Simulation summary

Within r2SCAN meta-GGA, amorphous InGaZnO4 with one O atom replaced by F (at an O site originally bonded to Ga at 1.83 Å, Ga at 1.85 Å, Zn at 1.96 Å) (remark: a learned potential made the glass; not checked against measurements; one site in one model; includes a lasting rearrangement of the glass) is found to have a Fermi level, counted upwards from the conduction band minimum, at which the ion takes two electrons and parts into a neutral O vacancy and a distant ion (charge +1) of 0.53 eV.